DFT results

compound  symmetry  case  method  isotropic hyperfine interaction with the oxygen-17 nucleus [MHz]  axial component of the ¹⁷O hyperfine tensor, (A∥ − A_iso)/2 [MHz]  ¹⁷O quadrupole coupling constant [MHz]  net spin within the atom's Voronoi cell [electrons]
monoclinic HfO2  P21/c  Lu on Hf's site next to Zr on Hf's site, charge 0, spin 1/2, about C1 symmetry, nucleus: O with 3 Hf at 2.04 to 2.17 Å, 2.7 Å from the atom with the most spin  DD-PBE0 on HSE06 geometries  -10.9  -13.1  -1.51  0.076